First-principles data

Calculations on C8H2Cl4O4 (C2/m) (at 3 GPa) with evGW0@r2SCAN yield a computed energy band gap of 5.8 eV.
Calculations on Pb6SSe4Te (P3m1) (+2.4% biaxial strain in the (0001) plane) with GGA-PBEsol (remark: doubtful: the gap is so narrow that the bands may be crossed or inverted) yield a computed energy band gap of 0.1 eV.